DFT results

SrNbSbO6 [P312] was studied in PET-OMat-S+D3(BJ) (machine-learned potential) (remark: doubtful: the cell and its end members may not have kept one structure), where its ΔE_mix vs. P-31m SrSb2O6 and P-31m SrNb2O6 equals 40.06 meV/atom.